First-principles data

LDA run on Ba2 Bi1 O6 Ta1 in #148, under biaxial strain of +2% in the (0001) plane, other dimensions fixed (remark: doubtful) finished: direction-averaged hole mass mh (harmonic mean) = 0.460 m_0
vdW-DF-cx run on Co1 Fe1 La2 O6 in #123 finished: theoretical energy gap = 0.00 eV
PET-OMat-S (machine-learned potential) run on C1 Cr1 N1 Ru1 in #187 finished: softest optical mode frequency at q = 0 (negative if unstable) = -129.1 cm⁻¹
r²SCAN run on Hf1 O6 Sn1 Sr2 in #83 finished: me* = 0.47 m_0